First-principles data

At the r2SCAN+rVV10 level, BiInS3 (space group P21/m) shows a theoretical density of 5.61 g cm⁻³, a formation energy ΔEcp relative to the most competing phases of 29 meV atom⁻¹ and an atomization energy per atom of 3.48 eV/atom.
According to r2SCAN, HfSc5N4 (space group C2/m, #12) has an electron-phonon resistivity at 300 K of 34.5 μΩ cm.
At the r2SCAN level, VTiCuS4 (space group Pmma, #51) shows a shear elastic modulus of 40 GPa and an elastic modulus of 107 GPa.
At the Boltzmann equation in r2SCAN, with Se's mass set to 32.1 level, Mg3SeS2 (space group P-3m1, #164) (temperature: 300, mass of: Se, mass: 32.1) shows an orientation-averaged phonon thermal conductivity at 300 K from the Boltzmann transport equation using r²SCAN and a modified mass for one element of 9.39 W/(m K), a largest eigenvalue of κ_lat (r2SCAN, phonon BTE, T = 300 K, one element's mass altered) of 9.91 W/(m K), a lowest directional κL at 300 K (r2SCAN, phonon BTE, mass of one element altered) of 9.14 W/(m K), a ratio of maximum to minimum directional lattice thermal conductivity at 300 K from the Boltzmann transport equation with r2SCAN and an altered atomic mass for one element of 1.08, an isotopically pure average lattice thermal conductivity at 300 K (r2SCAN, BTE, one element's mass changed) of 9.73 W/(m K) and a r²SCAN BTE mode-averaged phonon linewidth normalized by frequency at 300 K with mass substitution on one element of 1.60 %.